Relaxed structures from a DFT study of interstitial Na at the threading edge (a-type) dislocation in AlN (P63mc)

They can include metastable forms and reference structures, such as a clean host or a free molecule. Learned potentials proposed many of the starting structures, and made any amorphous part.

The defect in the perfect supercell (Al336N336Na, charge -1), relaxed in r2SCAN:
673
Lattice="17.088 -18.8346 0 20.1949 18.8346 0 0 0 9.9566" pbc="T T T"
Na 15.916 -16.365 0.896
N 15.562 -14.351 1.871
N 18.647 -14.338 1.898
N 21.757 -14.346 1.884
N 10.869 -11.655 1.882
N 13.976 -11.651 1.883
N 23.308 -11.655 1.884
N 17.09 -11.645 1.886
N 20.207 -11.646 1.885
N 9.317 -8.967 1.882
N 12.423 -8.961 1.883
N 15.533 -8.959 1.882
N 18.645 -8.958 1.884
N 21.754 -8.961 1.884
N 24.858 -8.967 1.884
N 7.767 -6.279 1.882
N 10.872 -6.274 1.883
N 13.98 -6.271 1.883
N 17.089 -6.271 1.883
N 20.197 -6.271 1.884
N 23.304 -6.274 1.884
N 26.408 -6.279 1.884
N 29.513 -6.284 1.884
N 6.217 -3.591 1.882
N 9.322 -3.586 1.883
N 12.428 -3.584 1.883
N 15.535 -3.583 1.883
N 18.642 -3.583 1.883
N 21.748 -3.584 1.884
N 24.853 -3.587 1.883
N 27.958 -3.591 1.883
N 31.063 -3.596 1.884
N 1.556 -0.89 1.885
N 4.668 -0.901 1.88
N 7.772 -0.897 1.882
N 10.877 -0.895 1.883
N 13.983 -0.894 1.883
N 17.088 -0.894 1.883
N 20.194 -0.894 1.884
N 23.298 -0.895 1.883
N 26.402 -0.898 1.883
N 29.507 -0.901 1.882
N 32.611 -0.907 1.886
N 35.722 -0.908 1.898
N 3.102 1.788 1.885
N 6.224 1.797 1.883
N 9.328 1.795 1.883
N 12.432 1.795 1.883
N 15.536 1.795 1.884
N 18.64 1.795 1.884
N 21.745 1.794 1.883
N 24.849 1.794 1.883
N 27.952 1.794 1.883
N 31.059 1.793 1.884
N 34.19 1.77 1.871
N 7.774 4.487 1.884
N 10.879 4.485 1.884
N 13.983 4.484 1.884
N 17.088 4.483 1.884
N 20.193 4.483 1.884
N 23.298 4.484 1.883
N 26.403 4.484 1.883
N 29.508 4.485 1.883
N 32.615 4.488 1.888
N 9.325 7.176 1.884
N 12.429 7.173 1.884
N 15.535 7.172 1.884
N 18.64 7.171 1.884
N 21.746 7.172 1.883
N 24.852 7.173 1.883
N 27.958 7.175 1.883
N 10.875 9.864 1.884
N 13.98 9.86 1.884
N 17.087 9.859 1.884
N 20.194 9.86 1.884
N 23.301 9.861 1.883
N 26.407 9.863 1.883
N 15.531 12.546 1.884
N 18.64 12.547 1.884
N 21.748 12.548 1.883
N 24.856 12.55 1.883
N 17.082 15.229 1.885
N 20.195 15.237 1.884
N 23.304 15.236 1.882
N 17.063 -17.027 2.535
Al 13.96 -15.235 2.486
Al 20.208 -15.246 2.467
Al 21.757 -12.551 2.475
Al 12.42 -12.546 2.475
Al 15.534 -12.538 2.471
Al 18.656 -12.53 2.472
Al 10.87 -9.86 2.472
Al 13.978 -9.85 2.472
Al 20.202 -9.852 2.474
Al 23.305 -9.861 2.474
Al 26.41 -9.866 2.474
Al 17.089 -9.847 2.474
Al 9.32 -7.173 2.472
Al 12.426 -7.167 2.472
Al 15.534 -7.164 2.473
Al 18.643 -7.164 2.474
Al 21.75 -7.168 2.474
Al 24.855 -7.174 2.474
Al 27.959 -7.178 2.474
Al 4.665 -4.492 2.472
Al 7.77 -4.486 2.472
Al 10.875 -4.481 2.473
Al 13.981 -4.478 2.473
Al 17.088 -4.478 2.473
Al 20.195 -4.479 2.473
Al 23.3 -4.482 2.473
Al 26.404 -4.486 2.473
Al 29.508 -4.492 2.474
Al 3.118 -1.804 2.465
Al 6.221 -1.798 2.472
Al 9.325 -1.793 2.472
Al 12.43 -1.791 2.473
Al 15.535 -1.79 2.473
Al 18.641 -1.79 2.473
Al 21.746 -1.791 2.473
Al 24.85 -1.794 2.473
Al 27.953 -1.798 2.473
Al 31.054 -1.805 2.475
Al 34.16 -1.82 2.472
Al 1.579 0.882 2.534
Al 4.674 0.892 2.465
Al 7.777 0.896 2.472
Al 10.88 0.898 2.473
Al 13.983 0.898 2.473
Al 17.088 0.899 2.473
Al 20.193 0.898 2.473
Al 23.296 0.897 2.473
Al 26.399 0.895 2.473
Al 29.501 0.892 2.473
Al 32.606 0.888 2.471
Al 6.223 3.589 2.473
Al 9.326 3.588 2.473
Al 12.431 3.588 2.473
Al 15.535 3.587 2.474
Al 18.64 3.587 2.474
Al 21.745 3.587 2.473
Al 24.85 3.587 2.473
Al 27.954 3.587 2.473
Al 31.056 3.589 2.475
Al 7.772 6.28 2.474
Al 10.876 6.278 2.474
Al 13.982 6.277 2.474
Al 17.087 6.276 2.474
Al 20.194 6.276 2.473
Al 23.299 6.277 2.473
Al 26.405 6.278 2.473
Al 29.51 6.28 2.473
Al 12.427 8.966 2.474
Al 15.533 8.965 2.474
Al 18.64 8.964 2.473
Al 21.747 8.965 2.473
Al 24.854 8.966 2.473
Al 27.96 8.969 2.473
Al 13.977 11.652 2.474
Al 17.086 11.652 2.474
Al 20.195 11.652 2.473
Al 23.303 11.654 2.473
Al 26.41 11.656 2.472
Al 15.526 14.336 2.474
Al 18.64 14.339 2.474
Al 21.751 14.34 2.473
Al 20.2 17.028 2.467
Al 17.146 -15.143 2.66
Al 35.668 0.794 2.66
N 13.975 -15.244 4.377
N 20.208 -15.238 4.367
N 12.421 -12.55 4.373
N 15.527 -12.532 4.37
N 18.656 -12.528 4.372
N 21.756 -12.548 4.375
N 10.871 -9.861 4.372
N 23.305 -9.86 4.373
N 26.409 -9.866 4.373
N 13.977 -9.848 4.369
N 17.089 -9.849 4.372
N 20.201 -9.849 4.373
N 9.322 -7.174 4.372
N 12.426 -7.166 4.371
N 15.535 -7.164 4.372
N 18.643 -7.164 4.372
N 21.75 -7.167 4.373
N 24.854 -7.173 4.373
N 27.959 -7.178 4.373
N 4.67 -4.497 4.37
N 7.772 -4.487 4.371
N 10.876 -4.481 4.372
N 13.982 -4.478 4.372
N 17.088 -4.477 4.372
N 20.195 -4.478 4.372
N 23.3 -4.481 4.373
N 26.404 -4.486 4.373
N 29.507 -4.491 4.373
N 3.129 -1.82 4.362
N 6.225 -1.799 4.371
N 9.327 -1.794 4.372
N 12.431 -1.791 4.372
N 15.536 -1.79 4.372
N 18.641 -1.79 4.373
N 21.745 -1.791 4.373
N 24.849 -1.794 4.372
N 27.953 -1.798 4.372
N 31.055 -1.803 4.373
N 34.158 -1.822 4.372
N 4.694 0.891 4.362
N 7.783 0.895 4.371
N 10.882 0.897 4.372
N 13.984 0.898 4.372
N 17.088 0.899 4.373
N 20.192 0.898 4.373
N 23.296 0.897 4.372
N 26.398 0.895 4.372
N 29.498 0.892 4.37
N 32.597 0.891 4.371
N 6.226 3.589 4.373
N 9.328 3.588 4.372
N 12.431 3.588 4.373
N 15.536 3.587 4.373
N 18.64 3.587 4.373
N 21.745 3.587 4.373
N 24.85 3.587 4.372
N 27.954 3.587 4.372
N 31.06 3.589 4.374
N 7.772 6.281 4.373
N 10.877 6.278 4.373
N 13.982 6.276 4.373
N 17.087 6.276 4.373
N 20.193 6.276 4.373
N 23.299 6.276 4.372
N 26.405 6.277 4.372
N 29.511 6.28 4.372
N 12.426 8.966 4.373
N 15.533 8.964 4.373
N 18.64 8.964 4.373
N 21.748 8.964 4.373
N 24.855 8.966 4.372
N 27.961 8.968 4.372
N 13.976 11.652 4.373
N 17.085 11.651 4.373
N 20.194 11.652 4.373
N 23.304 11.652 4.372
N 26.412 11.654 4.371
N 15.524 14.335 4.373
N 18.638 14.338 4.375
N 21.752 14.338 4.373
N 20.194 17.024 4.367
N 17.099 -15.153 4.538
N 1.637 0.848 4.473
N 35.653 0.839 4.538
Al 17.1 -17.048 4.61
Al 15.496 -14.305 4.994
Al 18.7 -14.3 4.999
Al 21.768 -14.342 4.963
Al 10.865 -11.652 4.962
Al 23.311 -11.653 4.963
Al 13.968 -11.636 4.957
Al 17.095 -11.641 4.957
Al 20.21 -11.637 4.966
Al 9.317 -8.966 4.961
Al 12.421 -8.957 4.96
Al 15.533 -8.956 4.961
Al 18.646 -8.956 4.962
Al 21.755 -8.958 4.963
Al 24.858 -8.966 4.963
Al 7.768 -6.279 4.961
Al 10.872 -6.273 4.961
Al 13.98 -6.27 4.961
Al 17.089 -6.269 4.962
Al 20.197 -6.27 4.962
Al 23.303 -6.273 4.963
Al 26.407 -6.279 4.963
Al 29.512 -6.284 4.963
Al 6.219 -3.593 4.96
Al 9.323 -3.586 4.961
Al 12.428 -3.584 4.962
Al 15.535 -3.582 4.962
Al 18.642 -3.582 4.962
Al 21.748 -3.584 4.962
Al 24.852 -3.587 4.962
Al 27.956 -3.592 4.962
Al 31.061 -3.599 4.962
Al 1.574 -0.954 4.959
Al 35.715 -0.974 4.999
Al 4.672 -0.904 4.957
Al 7.775 -0.898 4.961
Al 10.879 -0.896 4.962
Al 13.983 -0.894 4.962
Al 17.088 -0.894 4.962
Al 20.193 -0.894 4.962
Al 23.298 -0.896 4.962
Al 26.401 -0.898 4.962
Al 29.504 -0.902 4.961
Al 32.61 -0.913 4.957
Al 3.166 1.804 4.959
Al 6.236 1.793 4.96
Al 9.332 1.795 4.962
Al 12.433 1.795 4.962
Al 15.536 1.795 4.963
Al 18.64 1.795 4.963
Al 21.744 1.794 4.962
Al 24.847 1.794 4.962
Al 27.948 1.793 4.961
Al 31.042 1.793 4.957
Al 34.118 1.804 4.994
Al 7.778 4.488 4.963
Al 10.879 4.485 4.963
Al 13.983 4.484 4.963
Al 17.088 4.484 4.963
Al 20.193 4.484 4.963
Al 23.298 4.484 4.962
Al 26.401 4.485 4.962
Al 29.503 4.487 4.962
Al 32.604 4.494 4.967
Al 9.325 7.176 4.963
Al 12.429 7.173 4.963
Al 15.534 7.172 4.963
Al 18.64 7.172 4.963
Al 21.746 7.172 4.962
Al 24.852 7.173 4.962
Al 27.957 7.176 4.962
Al 10.874 9.864 4.963
Al 13.979 9.86 4.963
Al 17.087 9.859 4.963
Al 20.194 9.859 4.963
Al 23.301 9.86 4.962
Al 26.408 9.863 4.962
Al 15.529 12.543 4.963
Al 18.64 12.544 4.963
Al 21.75 12.545 4.962
Al 24.859 12.547 4.961
Al 17.076 15.221 4.966
Al 20.197 15.225 4.963
Al 23.313 15.227 4.96
N 1.568 -0.971 6.841
N 3.178 1.817 6.841
N 15.489 -14.305 6.877
N 18.692 -14.31 6.875
N 21.767 -14.34 6.864
N 10.865 -11.653 6.862
N 23.311 -11.652 6.863
N 13.964 -11.634 6.855
N 17.096 -11.643 6.858
N 20.208 -11.641 6.867
N 9.316 -8.966 6.861
N 12.419 -8.956 6.859
N 15.533 -8.957 6.861
N 18.647 -8.956 6.861
N 21.755 -8.959 6.863
N 24.859 -8.966 6.862
N 7.767 -6.279 6.861
N 10.871 -6.272 6.86
N 13.98 -6.271 6.861
N 17.089 -6.27 6.861
N 20.198 -6.27 6.862
N 23.304 -6.273 6.862
N 26.408 -6.279 6.862
N 29.512 -6.285 6.862
N 6.218 -3.593 6.86
N 9.322 -3.586 6.861
N 12.428 -3.583 6.861
N 15.535 -3.582 6.861
N 18.642 -3.582 6.862
N 21.748 -3.584 6.862
N 24.853 -3.587 6.862
N 27.957 -3.591 6.862
N 31.061 -3.599 6.861
N 35.72 -0.961 6.875
N 4.667 -0.901 6.861
N 7.775 -0.897 6.861
N 10.878 -0.895 6.861
N 13.983 -0.894 6.862
N 17.088 -0.894 6.862
N 20.193 -0.894 6.862
N 23.298 -0.895 6.862
N 26.402 -0.898 6.861
N 29.505 -0.901 6.862
N 32.612 -0.913 6.858
N 6.239 1.796 6.861
N 9.333 1.796 6.861
N 12.433 1.795 6.862
N 15.536 1.795 6.862
N 18.64 1.795 6.862
N 21.744 1.795 6.862
N 24.847 1.794 6.861
N 27.946 1.794 6.86
N 31.038 1.795 6.856
N 34.114 1.81 6.877
N 7.779 4.488 6.862
N 10.88 4.486 6.862
N 13.984 4.484 6.862
N 17.088 4.483 6.862
N 20.193 4.483 6.862
N 23.297 4.484 6.862
N 26.401 4.485 6.861
N 29.504 4.487 6.862
N 32.606 4.493 6.868
N 9.326 7.177 6.862
N 12.43 7.173 6.862
N 15.535 7.171 6.862
N 18.64 7.171 6.862
N 21.746 7.172 6.862
N 24.852 7.173 6.861
N 27.957 7.176 6.861
N 10.875 9.864 6.862
N 13.98 9.859 6.862
N 17.087 9.858 6.862
N 20.194 9.858 6.862
N 23.301 9.859 6.861
N 26.407 9.862 6.861
N 15.53 12.544 6.863
N 18.639 12.543 6.862
N 21.749 12.543 6.862
N 24.858 12.545 6.861
N 17.078 15.226 6.867
N 20.195 15.225 6.863
N 23.312 15.224 6.861
N 17.111 -17.054 7.06
Al 17.092 -15.15 7.324
Al 1.679 0.824 7.288
Al 35.647 0.844 7.324
Al 15.524 -12.499 7.436
Al 13.973 -9.842 7.449
Al 17.092 -9.845 7.449
Al 6.224 -1.799 7.449
Al 31.053 -1.808 7.449
Al 29.49 0.892 7.45
Al 32.567 0.877 7.436
Al 13.956 -15.233 7.464
Al 20.225 -15.237 7.463
Al 12.417 -12.543 7.451
Al 18.657 -12.524 7.468
Al 21.759 -12.546 7.454
Al 10.869 -9.858 7.45
Al 23.306 -9.86 7.452
Al 26.41 -9.866 7.452
Al 20.202 -9.849 7.454
Al 9.32 -7.172 7.451
Al 12.424 -7.164 7.45
Al 15.534 -7.162 7.451
Al 18.644 -7.163 7.451
Al 21.751 -7.167 7.452
Al 24.855 -7.173 7.452
Al 27.959 -7.179 7.452
Al 4.67 -4.499 7.452
Al 7.771 -4.486 7.451
Al 10.875 -4.48 7.451
Al 13.981 -4.478 7.451
Al 17.088 -4.477 7.451
Al 20.195 -4.478 7.452
Al 23.3 -4.481 7.452
Al 26.404 -4.486 7.452
Al 29.507 -4.493 7.452
Al 3.13 -1.826 7.459
Al 9.326 -1.794 7.451
Al 12.43 -1.791 7.451
Al 15.535 -1.79 7.451
Al 18.641 -1.79 7.452
Al 21.746 -1.791 7.452
Al 24.849 -1.794 7.451
Al 27.951 -1.799 7.451
Al 34.155 -1.825 7.468
Al 4.699 0.893 7.459
Al 7.785 0.896 7.452
Al 10.882 0.898 7.452
Al 13.984 0.898 7.452
Al 17.088 0.899 7.452
Al 20.192 0.898 7.452
Al 23.295 0.897 7.451
Al 26.396 0.895 7.451
Al 6.229 3.59 7.452
Al 9.329 3.588 7.452
Al 12.431 3.588 7.452
Al 15.536 3.588 7.452
Al 18.64 3.587 7.452
Al 21.745 3.587 7.452
Al 24.849 3.587 7.451
Al 27.951 3.587 7.451
Al 31.052 3.589 7.451
Al 7.773 6.281 7.452
Al 10.877 6.278 7.452
Al 13.982 6.277 7.452
Al 17.087 6.276 7.452
Al 20.193 6.276 7.452
Al 23.299 6.277 7.451
Al 26.404 6.278 7.451
Al 29.508 6.281 7.451
Al 12.427 8.966 7.452
Al 15.533 8.964 7.452
Al 18.64 8.964 7.452
Al 21.747 8.964 7.452
Al 24.854 8.966 7.451
Al 27.96 8.969 7.451
Al 13.976 11.651 7.452
Al 17.085 11.65 7.452
Al 20.194 11.651 7.452
Al 23.304 11.651 7.451
Al 26.411 11.654 7.451
Al 15.524 14.334 7.454
Al 18.638 14.334 7.453
Al 21.753 14.334 7.451
Al 20.201 17.009 7.463
Al 17.178 -17.093 9.006
N 1.649 0.841 9.24
N 17.072 -15.217 9.273
N 15.529 -12.474 9.333
N 13.973 -9.84 9.349
N 17.093 -9.841 9.348
N 12.425 -7.163 9.35
N 15.535 -7.162 9.35
N 7.771 -4.486 9.35
N 10.875 -4.48 9.35
N 6.223 -1.798 9.348
N 31.05 -1.811 9.349
N 29.488 0.891 9.35
N 32.548 0.86 9.333
N 35.695 0.894 9.273
N 13.991 -15.253 9.374
N 20.195 -15.248 9.361
N 12.427 -12.551 9.352
N 21.752 -12.552 9.353
N 18.641 -12.549 9.366
N 10.872 -9.861 9.35
N 20.198 -9.856 9.353
N 23.304 -9.862 9.352
N 26.409 -9.866 9.351
N 9.321 -7.173 9.35
N 18.644 -7.162 9.351
N 21.749 -7.169 9.351
N 24.854 -7.174 9.351
N 27.958 -7.179 9.351
N 4.667 -4.494 9.351
N 13.982 -4.477 9.35
N 17.088 -4.476 9.35
N 20.195 -4.478 9.351
N 23.299 -4.482 9.351
N 26.403 -4.487 9.351
N 29.506 -4.493 9.351
N 3.118 -1.811 9.356
N 9.326 -1.793 9.35
N 12.431 -1.79 9.35
N 15.536 -1.789 9.351
N 18.641 -1.79 9.351
N 21.745 -1.791 9.351
N 24.849 -1.794 9.351
N 27.95 -1.8 9.35
N 34.169 -1.798 9.366
N 4.681 0.895 9.356
N 7.78 0.896 9.351
N 10.881 0.898 9.351
N 13.984 0.899 9.351
N 17.088 0.899 9.351
N 20.192 0.898 9.351
N 23.295 0.897 9.351
N 26.395 0.895 9.35
N 6.22 3.589 9.351
N 9.326 3.588 9.351
N 12.431 3.588 9.351
N 15.535 3.588 9.351
N 18.64 3.587 9.351
N 21.745 3.587 9.351
N 24.85 3.587 9.351
N 27.955 3.587 9.351
N 31.064 3.585 9.353
N 7.771 6.28 9.351
N 10.876 6.278 9.351
N 13.982 6.277 9.351
N 17.087 6.276 9.351
N 20.193 6.276 9.351
N 23.299 6.277 9.351
N 26.405 6.278 9.351
N 29.512 6.279 9.35
N 12.426 8.966 9.351
N 15.533 8.965 9.351
N 18.64 8.965 9.351
N 21.747 8.965 9.351
N 24.854 8.966 9.351
N 27.961 8.968 9.35
N 13.977 11.653 9.351
N 17.086 11.653 9.352
N 20.194 11.653 9.351
N 23.303 11.654 9.351
N 26.411 11.655 9.35
N 15.528 14.342 9.353
N 18.64 14.343 9.353
N 21.75 14.343 9.351
N 20.196 17.041 9.361
Al 18.631 -14.359 9.942
Al 21.756 -14.346 9.942
Al 15.526 -14.226 9.862
Al 10.866 -11.654 9.94
Al 20.204 -11.651 9.944
Al 23.307 -11.656 9.942
Al 13.96 -11.621 9.943
Al 17.102 -11.622 9.945
Al 9.317 -8.966 9.94
Al 12.419 -8.952 9.94
Al 15.534 -8.952 9.939
Al 18.649 -8.952 9.941
Al 21.753 -8.962 9.941
Al 24.857 -8.967 9.941
Al 7.767 -6.279 9.94
Al 10.871 -6.271 9.94
Al 13.98 -6.269 9.94
Al 17.089 -6.268 9.94
Al 20.198 -6.27 9.941
Al 23.303 -6.275 9.941
Al 26.407 -6.28 9.941
Al 29.511 -6.286 9.941
Al 6.218 -3.592 9.939
Al 9.322 -3.586 9.94
Al 12.428 -3.583 9.94
Al 15.535 -3.582 9.94
Al 18.642 -3.582 9.941
Al 21.748 -3.584 9.941
Al 24.852 -3.587 9.941
Al 27.955 -3.593 9.941
Al 31.059 -3.603 9.942
Al 1.565 -0.902 9.936
Al 4.67 -0.903 9.938
Al 7.773 -0.897 9.939
Al 10.878 -0.895 9.94
Al 13.983 -0.894 9.94
Al 17.088 -0.894 9.941
Al 20.193 -0.894 9.941
Al 23.297 -0.896 9.941
Al 26.4 -0.899 9.94
Al 29.501 -0.905 9.939
Al 32.598 -0.928 9.945
Al 35.732 -0.884 9.942
Al 34.064 1.738 9.862
Al 3.117 1.786 9.936
Al 6.229 1.796 9.942
Al 9.329 1.795 9.941
Al 12.432 1.795 9.941
Al 15.536 1.795 9.941
Al 18.64 1.795 9.941
Al 21.744 1.795 9.941
Al 24.846 1.794 9.941
Al 27.942 1.793 9.941
Al 31.025 1.792 9.943
Al 7.774 4.487 9.941
Al 10.878 4.485 9.941
Al 13.983 4.484 9.941
Al 17.088 4.484 9.941
Al 20.193 4.484 9.941
Al 23.298 4.484 9.941
Al 26.402 4.485 9.94
Al 29.506 4.487 9.94
Al 32.612 4.49 9.947
Al 9.324 7.176 9.941
Al 12.429 7.173 9.941
Al 15.534 7.172 9.941
Al 18.64 7.172 9.941
Al 21.746 7.173 9.941
Al 24.852 7.174 9.94
Al 27.957 7.176 9.94
Al 10.874 9.863 9.941
Al 13.98 9.861 9.941
Al 17.087 9.86 9.941
Al 20.194 9.86 9.941
Al 23.301 9.861 9.94
Al 26.407 9.863 9.94
Al 15.531 12.547 9.942
Al 18.64 12.548 9.941
Al 21.748 12.549 9.94
Al 24.857 12.549 9.94
Al 17.085 15.234 9.944
Al 20.195 15.238 9.942
Al 23.308 15.232 9.942
